First-principles data

At the HSE12s level, AgLi4Cl5 [R3m, #160] shows a calculated smallest direct gap of 4.399 eV.

According to r²SCAN, Sr5Se4Te [Immm, #71] (+3.6% uniaxial deformation along [001], cell otherwise fixed) has a calculated smallest direct gap of 2.514 eV.

At the PBEsol+D4 level, AlBr2 [C2/m, #12] (at the lattice parameters of GaBr2) (remark: doubtful: it relaxed to a cell whose proportions differ from the given one's by over 8%) shows a calculated band gap of 2.61 eV.

At the vdW-DF-cx level, Na3H2F [P-3m1, #164] shows a formation energy of -1.16 eV/atom.